First-principles data

Boltzmann equation in r²SCAN+rVV10, with Se's mass set to 32.1 predicts that InSiSe3 (space group P-31m) (temperature: 300, mass of: Se, mass: 32.1) has a r2SCAN Boltzmann-transport lattice thermal conductivity κ_lat at room temperature, averaged over x, y and z, with the mass of one element artificially changed of 3.99 W/(m K), a phonon thermal conductivity κph in the highest-κ direction at room temperature, from the Boltzmann equation with r2SCAN and a modified mass for one element of 4.90 W/(m K), a r2SCAN BTE phonon thermal conductivity κph in the direction of poorest heat conduction at room temperature, with one element assigned a different mass of 2.16 W/(m K), a κL,max/κL,min at room temperature (r²SCAN, BTE, mass of one element modified) of 2.27, a direction-averaged κL at room temperature without isotope scattering (r2SCAN phonon BTE, modified atomic mass for one element) of 4.02 W/(m K) and a mean relative phonon linewidth at room temperature (BTE, r2SCAN, one element's mass changed) of 2.00 %.
r2SCAN predicts that Ti2CSb (space group P63/mmc) has a calculated density of 6.38 g/cc, an energy relative to the most stable decomposition products of 8 meV/atom, a cohesive energy Ec of 5.65 eV atom⁻¹ and a total DOS at the Fermi energy of 0.64 per eV per atom.
r²SCAN+rVV10 predicts that PbY2Si2Se8 (space group Cc) has a calculated density of 5.35 g/cc, an energy relative to the most stable decomposition products of 5 meV/atom and a cohesive energy Ec of 4.49 eV atom⁻¹.
r2SCAN gives the Cu2ZnSiTe3S (010) surface (space group Cm) an E_surf of 0.49 J/m^2.